Simulation summary

When the aqueous [FeCl(H$_{2}$O)$_{5}$]²⁺ ion (octahedral, S = 5/2) is calculated with B3LYP-D4/C-PCM with no outer waters, the O–H bond length of the H with the most positive partial charge is 0.973 angstrom, the zero point energy E$_{ZP}$ is 327.8 kJ mol⁻¹ and the number of atoms directly bonded to the iron atom is 6. When [ReO$_{2}$(O$_{2}$)(OH)(H$_{2}$O)] (solvent: water) (roughly octahedral, singlet, ligand bound by 2 O; ligand, in any protonation state: peroxide) is calculated with B3LYP-D4/C-PCM with no outer waters, the O–H bond length of the H with the most positive partial charge is 0.974 angstrom, the zero point energy E$_{ZP}$ is 132.2 kJ mol⁻¹ and the number of atoms directly bonded to the rhenium atom is 6. When aqueous [Ce(SO4)(OH)(H2O)6] (dodecahedral, doublet, ligand bound by 1 sulfuryl O; ligand, in any protonation state: sulfate) is calculated with B3LYP-D4/C-PCM with no outer waters, the O–H bond length of the H with the most positive partial charge is 0.970 angstrom, the zero point energy E$_{ZP}$ is 449.6 kJ mol⁻¹ and the number of atoms directly bonded to the cerium atom is 8. When aqueous [Fe(CH4N2S)(H2O)5]³⁺ (octahedral, sextet, ligand bound by 1 S; ligand, in any protonation state: thiourea) is calculated with B3LYP-D4/C-PCM with no outer waters, the O–H bond length of the H with the most positive partial charge is 0.974 angstrom, the zero point energy E$_{ZP}$ is 489.1 kJ mol⁻¹ and the number of atoms directly bonded to the iron atom is 6. We ran B3LYP-D4/C-PCM with no outer waters on [AlF$_{5}$(H$_{2}$O)]²⁻ dissolved in water (geometry: octahedral, multiplicity: 1) and found that its O–H bond length of the H with the most positive partial charge is 0.971 angstrom, its zero point energy E$_{ZP}$ is 91.3 kJ mol⁻¹ and its number of atoms directly bonded to the aluminum atom is 6. When [WO$_{2}$(C$_{2}$H$_{5}$O$_{2}$)(OH)(H$_{2}$O)] (solvent: water) (distorted octahedral, singlet, ligand bound by 1 alcohol O and 1 alcohol OH, protonated at coordinated alcohol O; ligand, in any protonation state: ethylene glycol) is calculated with B3LYP-D4/C-PCM with no outer waters, the O–H bond length of the H with the most positive partial charge is 0.971 angstrom, the zero point energy E$_{ZP}$ is 314.9 kJ mol⁻¹ and the number of atoms directly bonded to the tungsten atom is 6. We ran B3LYP-D4/C-PCM with no outer waters on aqueous-phase [Fe(NH$_{3}$)$_{3}$(OH)(H$_{2}$O)]+ (trigonal bipyramidal, quintet) and found that its O–H bond length of the H with the most positive partial charge is 0.970 angstrom, its zero point energy E$_{ZP}$ is 389.7 kJ mol⁻¹ and its number of atoms directly bonded to the iron atom is 5. We ran B3LYP-D4/C-PCM with no outer waters on aqueous [VCl5(H2O)] (octahedral, singlet) and found that its O–H bond length of the H with the most positive partial charge is 0.973 angstrom, its zero point energy E$_{ZP}$ is 83.3 kJ mol⁻¹ and its number of atoms directly bonded to the vanadium atom is 6. When [MoO$_{2}$(H$_{2}$PO$_{4}$)(OH)(H$_{2}$O)$_{2}$] (solvent: water) (distorted octahedral, singlet, ligand bound by 1 phosphoryl O, protonated at phosphoryl O ×2; ligand, in any protonation state: phosphate) is calculated with B3LYP-D4/C-PCM with no outer waters, the O–H bond length of the H with the most positive partial charge is 0.973 angstrom, the zero point energy E$_{ZP}$ is 285.3 kJ mol⁻¹ and the number of atoms directly bonded to the molybdenum atom is 6. We ran B3LYP-D4/C-PCM with no outer waters on aqueous [MoOF3(OH)(H2O)]⁻ (distorted octahedral, doublet) and found that its O–H bond length of the H with the most positive partial charge is 0.971 angstrom, its zero point energy E$_{ZP}$ is 120.9 kJ mol⁻¹ and its number of atoms directly bonded to the molybdenum atom is 6. When aqueous-phase [FeCl(OH)(H$_{2}$O)$_{4}$]+ (octahedral, S = 5/2) is calculated with B3LYP-D4/C-PCM with no outer waters, the O–H bond length of the H with the most positive partial charge is 0.972 angstrom, the zero point energy E$_{ZP}$ is 293.8 kJ mol⁻¹ and the number of atoms directly bonded to the iron atom is 6. We ran B3LYP-D4/C-PCM with no outer waters on aqueous [SbCl3(H2O)] (seesaw, singlet) and found that its O–H bond length of the H with the most positive partial charge is 0.972 angstrom, its zero point energy E$_{ZP}$ is 70.4 kJ mol⁻¹ and its number of atoms directly bonded to the antimony atom is 4. We ran B3LYP-D4/C-PCM with no outer waters on aqueous [MoO2(PO4)(OH)(H2O)]²⁻ (distorted octahedral, singlet, ligand bound by 2 phosphoryl O; ligand, in any protonation state: phosphate) and found that its O–H bond length of the H with the most positive partial charge is 0.969 angstrom, its zero point energy E$_{ZP}$ is 159.3 kJ mol⁻¹ and its number of atoms directly bonded to the molybdenum atom is 6. We ran B3LYP-D4/C-PCM with no outer waters on water-solvated H$_{2}$SO$_{4}$ (singlet, protonated at sulfuryl O ×2; ligand, in any protonation state: sulfate) and found that its O–H bond length of the H with the most positive partial charge is 0.980 angstrom and its zero point energy E$_{ZP}$ is 99.7 kJ mol⁻¹. When [Zr(HPO$_{4}$)(OH)$_{2}$(H$_{2}$O)$_{3}$] (solvent: water) (pentagonal bipyramidal, singlet, ligand bound by 2 phosphoryl O, protonated at phosphoryl O; ligand, in any protonation state: phosphate) is calculated with B3LYP-D4/C-PCM with no outer waters, the O–H bond length of the H with the most positive partial charge is 0.971 angstrom, the zero point energy E$_{ZP}$ is 331.2 kJ mol⁻¹ and the number of atoms directly bonded to the zirconium atom is 7. We ran B3LYP-D4/C-PCM with no outer waters on the aqueous [Y(C$_{2}$H$_{3}$O$_{2}$)(H$_{2}$O)$_{6}$]²⁺ ion (dodecahedral, singlet, ligand bound by 2 carboxyl O; ligand, in any protonation state: acetate) and found that its O–H bond length of the H with the most positive partial charge is 0.971 angstrom, its zero point energy E$_{ZP}$ is 511.3 kJ mol⁻¹ and its number of atoms directly bonded to the yttrium atom is 8.